Simulation summary

1. Ti substituting for Sc at the coincidence interface of Al3Sc(111) with Ru(0001), substituting on the most open Sc site, one solute atom per 0.87 nm², matched at 3:13 surface cells, rotated by 16.1°, Ru strained by 2.7% and 2.7%: r2SCAN (remark: not checked against measurements; an idealized interface, with no sites tried inside the Ru) energy change on moving the solute from a substitutional site in bulk Al₃Sc to the segregation site -0.01 eV